* am-InGaZnO4, O atom (bonded to 2 In and 2 Ga; 2.48 Å from the defect) at an O vacancy holding one H (charge -1; as H on metal; the missing O was bonded to 1 In, 1 Ga and 1 Zn; nearest metals In at 1.8 Å, Zn at 1.9 Å, Ga at 2.1 Å, In at 2.7 Å and In at 3.5 Å): LAK on r2SCAN geometries (remark: such values missed their lab check; a learned potential made the glass; it may ionize in a larger cell; metals trap two of the electrons, and in HSE06 such forms are almost never as stable as charge +1; the sign means little, as η is near 1) ¹⁷O quadrupolar coupling constant C_Q 3.16 MHz
* Si2H6_ads → SiH3SiH2_ads + H_ads on silicon-terminated TiSi2(111) with the C54 structure: harmonic transition-state theory on optB88-vdW//rev-vdW-DF2 (remark: the same calculation in rev-vdW-DF2 missed its lab check on barriers) log10 k_fwd (s⁻¹) at 200 °C 11.9, log10 k_fwd (s⁻¹) at 300 °C 12.0, log10 k_fwd (s⁻¹) at 400 °C 12.1, log10 of the reverse rate coefficient in s⁻¹ per surface site at 300 °C, for unit coverages of the reacting species 9.4, log10 of the reactive sticking coefficient at 300 °C -0.1